At the HSE06 hybrid DFT level, a pair made of Ca incorporated on the Hf sublattice and Ta incorporated on the Hf sublattice (CaHf–TaHf) in monoclinic HfO<sub>2</sub> (charge 0, spin 1/2, about C1 symmetry, nucleus: Ca with 7 O at 2.25 to 2.37 Å, part of the defect, 2.35 Å from the atom with the most spin) (remark: this charge is never the stable one) shows an eQV_zz/h for ⁴³Ca of -3.41 MHz, an EFG asymmetry parameter η of 0.76, an atomic spin population (Voronoi partitioning) of 0.015 electrons, a s-orbital spin population in the atom's PAW sphere of 0.004 electrons, a local p-channel spin population (PAW-sphere projection) of 0.004 electrons and a d contribution to the site's PAW-sphere spin magnetisation of 0.006 electrons.